r2SCAN ΔSCF on r2SCAN+rVV10 geometries predicts that a C atom (bonded to 2 H, O and C) of intact adsorbed SiMe3(OEt) on dried a-SiO2 slab with a free OH coverage of 1.4 nm⁻² and strained Si exposed at the surface (coverage 0.69 per nm²) (remark: its lab check passed, but had no case like this; one small patch, and a learned potential made the glass; the surface is metastable, as it has a lower form) has a C 1s BE (vs. E_vac of the adsorbate-free surface, one-point calibration to experiment) of 292.97 eV.